First-principles data

According to LDA, the Cu3Au-type VPt3 (110) surface has a workfunction of 5.10 eV.

At the r²SCAN with spin-orbit coupling, self-consistent level, Mn2Tl3As2 (I4/mmm) shows a magnetic anisotropy constant K (r²SCAN, self-consistent) of 0.17 MJ/m³ and a MCA energy per magnetic atom calculated self-consistently with r²SCAN of 0.089 meV.

According to r²SCAN+U, Sr2Ti2AsF5 (R-3m) has a formation enthalpy of -3.07 eV per atom.

At the r²SCAN+rVV10 level, Rb2PaHfTe6 (Fm-3m) shows a mean atomic volume of 38.1 Å^3/atom.

According to r2SCAN, VMn3Al2C2 (P6_3/mmc) has a bulk modulus B0 of 147 GPa.

According to HSE06, boron diselenide (Pnma) has a computed smallest direct gap of 2.75 eV.

At the r2SCAN level, Sr2InAlO5 (Pnma) shows a formation enthalpy of -2.83 eV per atom.

At the HSE06 fit to orders level, Cu8Al4CrGeO14 (Cm) (transition: Néel) shows a Curie-Weiss temperature from HSE06 energy mapping of -152 K.